Simulation summary

Compound, Space group, Case, Functional, Remark, Result
m-ZrO₂, -, "substitutional tin impurity at the zirconium site, charge -1, spin 1/2, about C1 symmetry, nucleus: O with 3 Zr at 2.11 to 2.23 Å and 1 Sn at 2.37 Å, 2.37 Å from the atom with the most spin", DD-PBE0 on HSE06 geometries, this charge is never the stable one, ¹⁷O A_iso -53.5 MHz; anisotropic ¹⁷O hyperfine coupling constant b (A∥ = a + 2b) -5.06 MHz; eQV_zz/h at the ¹⁷O nucleus -1.58 MHz; atomic spin population (Voronoi partitioning) 0.050 electrons
amorphous Ga-Zn-O with Ga:Zn = 1:2, -, "Zn atom (bonded to 5 O; 3.95 Å from the defect) at interstitial H (charge +1; as a hydroxyl; nearest metals Zn at 2.2 Å, Ga at 2.5 Å, Zn at 2.5 Å, Zn at 2.9 Å and Ga at 3.0 Å)", LAK on r2SCAN geometries, such values missed their lab check; a learned potential made the glass, C_Q (e²qQ/h) of ⁶⁷Zn -18.8 MHz
"mono-H-terminated Ge(111), one H per top-layer Ge", -, "etch step (*Ge)SiBr3 + Br(g) → *Ge• + SiBr4(g) (Br• breaking the last Si-Ge back bond, from the Si side), 1.25 nm² cell", r2SCAN+rVV10, not checked against measurements; its electronic state is in doubt, ΔE_des of the gaseous product 0.32 eV
GaP, -, "substitutional iridium impurity at the gallium site, in its lowest form at each charge", HSE, the spin is unsure; not checked against measurements, (0/+1) donor level above the valence band 0.65 eV; pressure coefficient of the (+1/0) charge transition level with respect to the valence band edge -16 meV/GPa; pressure coefficient of the energy separation from the (+1/0) level up to the CBM -4 meV/GPa
low-cristobalite SiO₂(101) (single-silanol coverage: 4.9 nm⁻²), -, "band of the O-H stretch of weakly hydrogen-bonded OH bonded to In and Si (one mode per cell) at the reacting site before the step In-O-H* + HfCl4 → In-O-HfCl3* + HCl (earlier: InMe3 binds at O-H and loses Me as CH4, then H2O replaces the grafted group's Me with OH, releasing CH4 (twice)), 1.6 nm² cell", r2SCAN+rVV10, such values missed their lab check in r2SCAN+rVV10, harmonic normal-mode frequency 3589 cm⁻¹; vibrational wavenumber in the harmonic approximation with hydrogen exchanged for deuterium 2613 cm⁻¹
RhSi, "Pnma, #62", "potassium diffusion via vacancies, on Si's site, paired with a vacancy of Si, axes b < a < c", r²SCAN, -, Bader charge of K in the lowest-energy configuration 0.64 e; local magnetic moment on K in the most stable configuration 0 μ_B; relaxation volume in the lowest-energy state 6.9 Å³; minimum K-Rh distance in the ground state 2.63 Å; minimum K-Si distance in the ground state 3.09 Å
gas-phase protolysis Ru(C2H5)Cp(CO)2 + HBr → RuCpBr(CO)2 + C2H6, -, -, transition-state theory with Eckart tunneling on r2SCAN-D4//ωB97X-D3(BJ), the same calculation in ωB97M-V missed its lab check on rates, log10 of the high-pressure-limit rate constant (cm³ molecule⁻¹ s⁻¹) at 100 °C -21.8; log10 of the high-pressure-limit rate constant (cm³ molecule⁻¹ s⁻¹) at 200 °C -20.1; log10 of the high-pressure-limit rate constant (cm³ molecule⁻¹ s⁻¹) at 300 °C -19.0; log10 of the high-pressure-limit rate constant (cm³ molecule⁻¹ s⁻¹) at 400 °C -18.2
gaseous MoOCp(CO)(NO), -, -, ωB97M-V//ωB97X-D3(BJ), -, ground-state multiplicity 1
a Ga dangling bond (backed by three As) near the interface of HfO2 on GaAs(110), -, "1.0 Å into the GaAs from interface 1, the upper (110) face of GaAs against HfO2, total charge 0, reaction: Ga-H → bare Ga + H in a nearby bond", RPBE + transition-state theory with a kT/h prefactor, one path at one site in one model; the bonds that change differ from those named; not checked against measurements, log10 of the forward rate constant (s⁻¹) from the ZPE-corrected barrier at 125 °C -6.4; log10 of the forward rate constant (s⁻¹) from the ZPE-corrected barrier at 400 °C 1.7; decadic logarithm of the ZPVE-corrected rate constant of the reverse reaction in s⁻¹ at 125 °C 5.8; decadic logarithm of the ZPVE-corrected rate constant of the reverse reaction in s⁻¹ at 400 °C 8.9
GaN, -, "substitutional technetium impurity at the gallium site, charge 0, atom: N with 3 Ga at 1.94 to 1.95 Å and 1 Tc at 2.00 Å, 2.0 Å from the defect", PBEsol ΔSCF on r2SCAN geometries, such values missed their lab check, "E_B(N 1s) − E_B(N 1s, perfect crystal) 0.01 eV"
cleavage of the Ge–Ge bond in Ge(OH)F₂-GeH₃ (Ge cluster model) by F⁻ in aqueous solution, -, "3 further explicit waters, etchant at 1 mol/L, associative path", B3LYP-D4/C-PCM, "this method missed its lab check; B3LYP-D4 and ωB97M-V disagree, so the saddle may be misplaced; ωB97M-V's barriers for Ge and SiGe are far above those from measured etch rates", ΔG(lower → upper point) at T = 25 °C using the barrier-determining pair from ωB97M-V 175.7 kJ mol⁻¹
AlN, -, "zirconium–titanium complex (Zr_Al–Ti_Al), charge 0, spin 1, about Cs symmetry, nucleus: Zr with 5 N at 2.03 to 2.70 Å, part of the defect, 2.81 Å from the atom with the most spin", r2SCAN on HSE06 geometries, "hardly checked against measurements for such a metal; the ground state is unsure; the orbital term is left out, and may be large; the isotropic part lacks core polarization; in a test radical the isotropic part was over 25% off the all-electron value", ⁹¹Zr anisotropic hyperfine coupling constant b (A∥ = a + 2b) -4.97 MHz
"Si0.5Ge0.5(100)-(2×1), with one Cl on each dimer atom", -, "etch step (*Ge)(*Si)(*SiCl)GeCl + Cl(g) → (*Si)(*SiCl)GeCl2 + *Ge• (Cl• breaking the Ge-Ge back bond), at a site where one Ge atom starts bonded to Cl at 2.16, Si at 2.41, Si at 2.47, Ge at 2.44 Å, 1.22 nm² cell", HSE06-D3(BJ)//r2SCAN+rVV10, not checked against measurements; one random arrangement of the alloy; without the halogen atom's spin-orbit coupling, "pre-reaction adsorption energy, negative for a bound state -0.24 eV"
amorphous Ga-Zn-O with Ga:Zn = 5:1, -, "Ga atom (bonded to 4 O; 3.05 Å from the defect) at interstitial H (charge +1; as a hydroxyl; nearest metals Ga at 2.4 Å, Ga at 2.5 Å, Ga at 2.5 Å, Zn at 3.0 Å and Ga at 3.1 Å)", LAK on r2SCAN geometries, such values missed their lab check; a learned potential made the glass, ⁷¹Ga quadrupole coupling constant (C_Q) -11.5 MHz
Si, -, "selenium–gold complex (Se_Si–Au_Si), net spin 1 μB at charge 0 and 0 μB at charge -1", r²SCAN, "the carrier changes its orbital on the way; such barriers missed their lab check, and real ones can be far lower", "electron capture barrier E_b (classical, CCD, initial charge state q = 0) 0.03 eV; electron capture barrier from Marcus theory (initial charge state 0) 0.02 eV; activation barrier for capture of a hole at charge -1, Marcus model 1.04 eV"
"NbN/o-HfO₂/NbN stack in short circuit ((001)-oriented Pca2_1 film, N-terminated (111) electrodes)", -, "8 cation planes thick, rock-salt NbN strained to fit the film, abrupt single-domain model, polarization counted from cubic fluorite", PBEsol with a finer k-mesh on r2SCAN+rVV10 geometries, the same calculation in HSE06 missed its lab check; an electrode reconstructed, E_F − E_V at the interface that the polarisation points towards 0.54 eV